Calculated properties

formula  space group  method  result
FeNbF6  P-1  r2SCAN+U  electron density-of-states effective mass 7.3 m₀; effective density of states for electrons at T = 300 K 5e+20 cm^-3; separation between the lowest conduction band and the next one of the same spin 0.06 eV; separation between E_c↑ and E_c↓ 0.56 eV; hole effective mass 7.5 m₀; DOS effective mass m*_DOS (holes) 4.5 m₀
nitrosyl bromide  P21/c  r2SCAN+rVV10  electron density-of-states effective mass 4.0 m₀; effective density of states for electrons at T = 300 K 2e+20 cm^-3; energy separation between the two lowest conduction bands 0.00 eV; hole effective mass 2.2 m₀; DOS effective mass m*_DOS (holes) 6.0 m₀; valence band effective density of states N_v at 300 K 3.6e+20 cm^-3